Crystal  Space group  System  Theory  Result
Al3CuAg(11-20) surface  P3m1, trigonal  film 8.4 angstroms in thickness  PET-OMat-S (machine-learned potential)  surface energy 0.81 J/m2
Ga6InAs2Sb5  R3m, rhombohedral  Se atom occupying a Sb lattice site (site 2 of 5), 20% Se doping  vdW-DF-cx  density of states within about 0.4 eV of the Fermi level 0.126 states/eV per atom